Calculated properties

Task: estimate the r2SCAN result for orthorhombic Y₃Mn₅Fe (#74).
Answer: volume 20 Å³/atom